Computed values

Formula, System, Theory, Remark, O K-edge absorption onset shift relative to the same atom without the defect [eV], "O K-edge XANES centroid shift (same atom, with defect minus without) [eV]"
am-InGaZnO₄, "O atom (neighbours Ga at 1.89 Å (which has 4 O), Ga at 2.04 Å (5 O), Zn at 2.08 Å (4 O), Zn at 2.16 Å (4 O); 3.71 Å from the defect) at an O vacancy (charge +2; the missing O was bonded to 1 Ga and 2 Zn; nearest metals Zn at 2.3 Å, Zn at 3.0 Å, Ga at 3.4 Å, Zn at 3.5 Å and Ga at 3.6 Å)", r2SCAN with a full core hole, such values missed their lab check; a learned potential made the glass; includes a lasting rearrangement of the glass, 0.16, -0.04